Within r2SCAN, Nb2W2Al11Zn [#71] (dopant pair: middle) is found to have a minimum distance between the two zinc atoms of 3.803 angstrom.
Within r2SCAN, ZnFe7 [#229] (far configuration) is found to have a minimum distance between the two zinc atoms of 4.976 angstrom.